Simulation summary

Task: estimate the HSE06@PBE result for ordered CaTe0.75Se0.25 [Pm-3m].
Answer: theoretical maximum gap around the Fermi energy 2.460 eV and theoretical gap between the highest occupied and lowest unoccupied levels 2.460 eV

Q: What does PBE give for Ba substituting for Cs in vacancy-ordered double perovskite Cs2TeCl6 [Fm-3m] (1 in 8)?
A: The unit-cell edge length a is 10.66 Å, the doped-site bond distance d_avg, averaged over the 12 nearest neighbours is 3.542 Å and the relative change in volume per atom is -4.020 %.

Q: What does PBEsol give for ordered Sc0.5Al0.5N [C2/m]?
A: The atomic volume is 9.8 Å^3/atom.

Q: What does r²SCAN give for the (110) surface of tetragonal LaC2 [I4/mmm] (11.2 Å film)?
A: The DOS within ~0.2 eV of E_F is 0.360 states/eV per atom.

Q: What does PBE+D3(BJ) give for PtSTe [P-3m1]?
A: The atomic volume is 20.1 Å^3/atom.

Task: estimate the PBE result for a chromium atom occupying a manganese lattice site (Cr_Mn) in manganese sulfide (MnS) [Fm-3m] (x_Cr = 6.25%) (remark: not the ground state).
Answer: DOS within ~0.4 eV of E_F 0.542 states/eV per atom, spin polarisation in the vicinity of the Fermi level -17.93 %, total magnetization of the cell 68.41 Bohr magnetons and largest local spin magnetic moment μ_spin 4.171 Bohr magnetons

Task: estimate the PBEsol result for a germanium atom occupying a bismuth lattice site (Ge_Bi) in BiCu2Ga [P-6m2] (site fraction 1/8).
Answer: unit-cell edge length a 4.023 Å, c lattice constant 5.028 Å, doped-site bond distance d_avg, averaged over the 6 nearest neighbours 2.480 Å and relative change in volume per atom -2.203 %

Q: What does PET-OMat-S (machine-learned potential) give for Al2As2BGaSb2 [Cm]?
A: The bulk modulus B is 62 GPa.

Task: estimate the PBEsol result for AsCl5Mg4 [P-62m].
Answer: Hill-averaged shear modulus G_H 10.93 GPa, Young's modulus (Voigt–Reuss–Hill average) 29.63 GPa, single-crystal elastic constant C11 45.70 GPa, single-crystal elastic constant C12 38.45 GPa, single-crystal elastic constant C13 12.97 GPa and single-crystal elastic constant C33 88.99 GPa

Q: What does LDA give for CuAl2-type AgIn2?
A: The DOS within ~0.4 eV of E_F is 0.388 states/eV per atom.

Task: estimate the PBEsol result for a neutral germanium-site vacancy (V_Ge) in phenacite-type germanium nitride (28-atom cell, Ge-rich growth conditions).
Answer: defect formation energy 9.42 eV

Task: estimate the LDA result for Sb substituting for Te in TiSeTe [P-6m2] (1 in 8).
Answer: DOS within ~0.4 eV of E_F 0.724 states/eV per atom

Q: What does PBEsol give for C14 Laves phase Fe2Nb [P63/mmc] (remark: doubtful)?
A: The unit-cell edge length a is 4.700 Å and the c lattice constant is 7.732 Å.
As measured, Fe2Nb (P63/mmc) has a = 4.83, c = 7.88 Å (C14 (MgZn2 type)).

Task: estimate the PBEsol result for the (0001) face of gallium (Ga) [R-3m] (12.3 Å thin film).
Answer: DOS within ~0.2 eV of E_F 0.463 states/eV per atom

Q: What does r²SCAN give for a neutral native arsenic interstitial (As_i) in ordered AlP0.75As0.25 [Cm] (48-atom simulation cell)?
A: The theoretical maximum gap around the Fermi energy is 1.014 eV and the theoretical gap between the highest occupied and lowest unoccupied levels is 0.000 eV.

Task: estimate the PBEsol result for a carbon atom occupying a nitrogen lattice site (C_N) (next to 1 Ti and 5 Zr) in ordered Zr0.4Ti0.6N [I4/mmm] (x_C = 10%).
Answer: DOS within ~0.4 eV of E_F 0.386 states/eV per atom

Q: What does PW91 give for a neutral Au vacancy in Ni2AuSn [Fm-3m] (32-atom cell, from the pure elements)?
A: The defect formation energy is 0.91 eV.

Task: estimate the r²SCAN result for the (0001) face of hexagonal tungsten disilicide [P6222] (8.8 Å thin film).
Answer: theoretical energy gap 0.00 eV
In experiments on WSi2 (hexagonal, P6222), the band gap is 0.4 eV (film, resistivity vs temperature).

Task: estimate the PBE+D3(BJ) result for MoNbS4 [Cm].
Answer: DOS within ~0.2 eV of E_F 0.489 states/eV per atom

Task: estimate the HSE06 result for the (11-20) surface of GeS [R3m] (22.6 Å film).
Answer: theoretical energy gap 0.91 eV
Experimentally, bulk GeS (orthorhombic, Pnma) has a band gap of 1.8 eV.

Task: estimate the PET-MAD-S 1.6 (machine-learned potential) result for Ag16Cd2Na9 [P-62m] (well-separated dopants).
Answer: pair interaction energy (negative = attractive) -0.016 eV

Q: What does PBE give for C2GaV [P63mc]?
A: The orientationally averaged effective hole mass (harmonic average) is 0.526 m0, the Hill-averaged shear modulus G_H is 57.54 GPa, the Young's modulus (Voigt–Reuss–Hill average) is 154.2 GPa, the single-crystal elastic constant C11 is 262.1 GPa and the single-crystal elastic constant C12 is 134.1 GPa.

Q: What does PBEsol give for Ca6Ge2SO [C2/m]?
A: The enthalpy of formation is -1.35 eV/atom.

Task: estimate the PBE result for the (110) face of CSi2 [Imma] (5.1 Å thin film).
Answer: E_vac − E_F 4.13 eV